| crystal | space group | functional | result | lab value |
|---|---|---|---|---|
| Al$_{3}$Dy | P6$_{3}$/mmc | r2SCAN | mean Bader charge (Dy) 1.14 e; mean Bader charge (Al) -0.38 e | - |
| Cs$_{2}$Se$_{8}$SrU$_{3}$ | R3m | r2SCAN+rVV10 | formation energy -1.7 eV/atom | - |
| FeGeO$_{3}$ clinopyroxene | C2/c | r2SCAN+U | hole mass (along c) 4.5 m_e | - |
| InLa$_{5}$Se$_{8}$ | I$\bar{4}$ | r2SCAN+rVV10 | elastic constant (C11) 115 GPa; elastic constant (C12) 31.8 GPa; elastic constant (C13) 36.0 GPa; elastic constant (C33) 124 GPa; elastic constant (C44) 27.2 GPa; elastic constant (C66) 19.8 GPa | - |
| AsO2 | Pc | r2SCAN + SOC | r2SCAN gap with the coupling 3.94 eV | - |
| HfTaCu2Ge4 | P4mm | r2SCAN | electrons per atom (filled shells, Ge 4s) 1.3; band centre from the Fermi level (filled shells, Ge 4s) -9.33 eV; electrons per atom (filled shells, Ge 4p) 2.9; band centre from the Fermi level (filled shells, Ge 4p) -3.91 eV | - |
| C$_{20}$H$_{14}$N$_{6}$PdS$_{4}$ | P$\bar{1}$ | HSE06 | theoretical band gap 1.1 eV | - |
| AlO$_{7}$RbSe$_{2}$ | R$\bar{3}$m | r2SCAN | mean electron effective mass 0.66 m_e | - |
| As$_{2}$CaCo$_{2}$ | I4/mmm | r2SCAN | colour CIELAB (L*) 74; colour CIELAB (a*) 0.00; colour CIELAB (b*) 11; colour CIELAB (C*) 11 | - |
| Ca$_{2}$PtRh$_{4}$Sb$_{3}$ | P$\bar{4}$m2 | r2SCAN | formation energy -0.7 eV/atom | - |
| Ba2In4Ga3Al | P-4m2 | r2SCAN | unscreened plasma energy of free electrons 3.53 eV; least unscreened plasma energy over polarisations 2.31 eV; lowest plasmon 11.21 eV; sunlight absorbed by an opaque piece 38 %; daylight through a 10 nm film 15 %; width of hyperbolic range 0.10 eV | - |
| HgIn2Se3 | C2/m | r2SCAN+rVV10 | formation energy -0.5 eV/atom | - |
| Ge$_{4}$SeSnTe$_{4}$ | R3m | r2SCAN+rVV10 | electron density of states mass 0.80 m_e; effective density of conduction states at 300 K 1.8e+19 per cm³; distance to the next conduction band 0.16 eV; hole mass 0.17 m_e; hole density of states mass 0.93 m_e; effective density of valence states at 300 K 2.3e+19 per cm³ | - |
| F$_{6}$ReSr | R$\bar{3}$ | r2SCAN shifted to the HSE06 gap | onset of direct absorption at 1 per μm 4.28 eV; theoretical onset above band gap 0.03 eV; onset of direct absorption at 10 per μm 8.44 eV; direct absorption at 589 nm 0.00 per μm; efficiency of an ideal solar cell 0.5 μm thick by direct absorption 0.0 % | - |
| FeCr2O4 | I41/amd | r2SCAN+U | gap slope with pressure -0.8 meV/GPa; theoretical gap slope with log volume 0.16 eV; theoretical least direct gap slope with log volume 0.29 eV; log moment slope with log volume 0.23; hydrostatic bulk modulus 193 GPa | FeCr2O4 (Fd-3m): bulk modulus 203.7 GPa (298 K, adiabatic) |
| Au$_{3}$Ba$_{2}$BiSn$_{4}$ | P$\bar{4}$m2 | r2SCAN | quadrupole coupling size (Bi) 417 MHz; highest NQR line (Bi) 69.6 MHz | - |